Compound	System	Functional	avg. Sb-host bond length (top atomic layer) [angstrom]	Average Sb–host bond length for Sb in the second atomic layer [angstrom]	Mean Sb–host bond length with Sb two atomic layers below the topmost layer [angstrom]	Mean Sb–host nearest-neighbor distance in the fourth atomic layer [angstrom]	Mean Sb-host bond distance (Sb in the 6th atomic layer) [angstrom]
bare InP(110)	neutral Sb atom on P's site, A = 1.47 nm² per surface cell	r²SCAN+rVV10	2.80	2.76	2.77	2.74	2.74